First-principles data

clean TiN(100), reaction WCl5 → WCl4* + Cl* at a full inhibitor layer of butanethiol (bound by BuSH → C4H9S* + ½ H2; 5.6 per nm²), A = 1.78 nm², P = 10 Pa by transition-state theory on rev-vdW-DF2//r2SCAN+rVV10 (remark: not checked against measurements; from a constrained structure, not a true saddle; the inhibitors move aside, over an unknown barrier; the reference layer relaxed to a lower form; the top is only an upper limit; the top may be a constrained point on the way into the layer; with estimated vibrations) → log10[k(400 °C)/s⁻¹] for the adsorbed precursor state reacting -9.7